According to PBEsol (partly with r2SCAN force constants) + T-matrix and Boltzmann transport, gallium substituting for magnesium in magnesium oxide (MgO) (Fm-3m) (+1 charge state, excluding phonon scattering by free carriers) (remark: the same calculation in r2SCAN missed its lab check on dopants that give free carriers; the defect's scattering is probably a little low) has a κph (T = 300 K, n_def = 1 × 10¹⁷ cm⁻³) of 54.2 W/m-K, a lattice thermal conductivity at room temperature for a defect concentration of 1 × 10¹⁸ cm⁻³ of 54.1 W/m-K, a 300 K lattice thermal conductivity at a defect density of 1E19 cm-3 of 52.7 W/m-K, a lattice contribution to the thermal conductivity at room temperature with 1 × 10²⁰ defects per cm³ of 44.2 W/m-K and a κL at room temperature with 1 × 10²¹ defects/cm³ of 24.5 W/m-K.
According to r2SCAN on r2SCAN+rVV10 geometries, one Ne atom in amorphous carbon-doped silicon oxide (SiCOH) with a methyl/Si molar ratio of two thirds (represented by Si27C18O45H54) (one cell's bottleneck, 13 Si/13 O ring, center 1.42 Å from nearest undisplaced glass atom, min. contact Ne–H 2.31 Å) (remark: not checked against measurements; the glass is a bond-switching model) has a bottleneck energy of the easiest permeation path through the glass, relative to the permeant in vacuum of 0.21 eV and a bottleneck energy of the easiest diffusion path through the glass, relative to the most stable site of 0.28 eV.
At the ωB97M-V/C-PCM//B3LYP-D4 level, the aqueous oxidation of the Si-H bond of Si(OSiH3)2(SiH3)-H (a cluster model of silicon's native oxide) by H2O2 (explicit solvation by 3 extra waters, 1 molar etchant, oxidation in more than one elementary step) (remark: this method missed its lab check) shows a Gibbs free energy of the reactant complex relative to the separated reactants at 25 °C of 37.1 kJ mol⁻¹, a free energy of the adduct intermediate relative to the isolated reactants at 25 °C of 83.9 kJ mol⁻¹, a Gibbs free energy of TS2 (H–O formation, Si–H and O–O cleavage, H transfer) relative to the separated reactants at 25 °C of 122.3 kJ mol⁻¹ and a Gibbs free energy of the product complex relative to the separated reactants at 25 °C of -430.7 kJ mol⁻¹.
At the transition-state theory on r2SCAN+rVV10 level, the reaction HfCp(NMe2)3 → Hf(C5H5)(NMe2)2* + NMe2* (HfCp(NMe2)3 = (cyclopentadienyl)tris(dimethylamido)hafnium) at a full inhibitor layer of hexanethiol (bound by HexSH → C6H13S* + ½ H2; 5.7 per nm²) on bare Ru(0001) (1.57 nm² cell, gas at 10 Pa) (remark: not checked against measurements; a structure isn't fully relaxed; a surface atom is drawn up, over an unknown barrier; from a constrained structure, not a true saddle; the final products' energy is unknown; the inhibitors move aside, over an unknown barrier; with estimated vibrations) shows a log10 of the net rate per site in s⁻¹ at 150 °C, ignoring competing reactions of -87.3, a log10 of the net rate per site in s⁻¹ at 250 °C, ignoring competing reactions of -72.0 and a log10 of the net rate per site in s⁻¹ at 350 °C, ignoring competing reactions of -61.5.
At the r2SCAN+rVV10 level, a free-standing (001) film of 6 cation layers cut from polar orthorhombic (Pca21) HfO2 (polar axis c, with 1 × (OH⁻ added on the positive face and H⁺ added on the negative face) per 26 Å² cell) (remark: not checked against measurements) shows a ⟨dM–O⟩ for μ_2-O at the negative polar surface of 2.00 Å, a mean QTAIM charge of O coordinated by 2 cations at the negative-polarization surface of -1.25 e, a ⟨dM–O⟩ for μ_3-O at the negative polar surface of 2.16 Å, a mean QTAIM charge of O coordinated by 3 cations at the negative-polarization surface of -1.35 e, a mean metal–OH distance for OH bonded to 2 metal atoms at the negative polar face of 2.16 Å and an average Bader charge qB of OH bridging 2 cations on the negatively polarised face of -0.68 e.
According to r2SCAN, heavily Si-doped GaN (P6₃mc) at a doping level of 6.1×10²⁰ cm⁻³ (1.39% of N replaced) (neutral dopants on a regular lattice, r2SCAN cell of the dopant-free crystal, SOC off) (remark: not checked against measurements; one dopant per cell can't show mixed charge states) has a host-band free-carrier count per dopant of 0.00.
According to transition-state theory on r2SCAN+rVV10, the reaction Al-N + NH3 → Al-NH2 + H-N of one molecule with one Al-N bond in AlN in the amorphous state (one representative scissile bond (1.84 Å), attacked Al centre bound to 4 N, leaving-group N bound to 4 Al at 85°, 126° and 129° to the scissile bond) (remark: not checked against measurements; a learned potential made the glass; other bonds change too; the attacked bond doesn't fully break; no tunnelling or back reaction) has a log10 prefactor (s⁻¹, incl. ZPE term, 25 °C) of 15.2, a log10 prefactor (s⁻¹, incl. ZPE term, 400 °C) of 14.0 and a log10 prefactor (s⁻¹, incl. ZPE term, 900 °C) of 13.6.
According to PBEsol on r2SCAN geometries, amorphous HfO2 with one added Al atom (defect charge +1, EF at mid-gap, mean over cells (lowest-energy site in each)) (remark: not checked against measurements; a learned potential made the glass; charge or spin leaves the guest in some cells; the glass settled further in some cells) has a solution energy referenced to bulk Al of -0.95 eV and an E_sol (ref. free Al atom) of -4.76 eV.